First-principles data

Ba2InGaO5 (space group Imma, no. 74) was studied in DFT-r2SCAN, where its bulk modulus K equals 111 GPa.
Within DFT-r2SCAN, VGa (space group I41/amd, no. 141) is found to have a bulk modulus K of 161 GPa.
PdVS2 (space group P63/mmc, no. 194) was studied in DFT-r2SCAN, where its bulk modulus K equals 118 GPa.
YAl2Ge2 (space group P-3m1, no. 164) was studied in DFT-r2SCAN, where its bulk modulus K equals 79 GPa.
TaMo2N2 (space group P63/mmc) was studied in DFT-r2SCAN, where its bulk modulus K equals 334 GPa.
When AgInTe2 (chalcopyrite, I-42d) is measured, the bulk modulus is 29.6 GPa. Within r²SCAN+rVV10, AgInTe2 (space group P-4m2) is found to have a bulk modulus K of 45 GPa.
Within DFT-r2SCAN, Rb2TiF6 (space group P-3m1, no. 164) is found to have a bulk modulus K of 30 GPa.
CoAl2CrO6 (space group R3) was studied in r²SCAN+U, where its bulk modulus K equals 241 GPa.
CsVBr3 (space group Pm-3m, no. 221) was studied in r²SCAN+rVV10, where its bulk modulus K equals 34 GPa.
Within DFT-PBE, LaPt (space group Cmcm) is found to have a bulk modulus K of 84 GPa.
Au2Sc5F21 (space group P-1, no. 2) was studied in r²SCAN+rVV10, where its bulk modulus K equals 36 GPa.
Ta2Fe (space group I4/mcm, no. 140) (treated as non-magnetic) was studied in DFT-r2SCAN, where its bulk modulus K equals 233 GPa.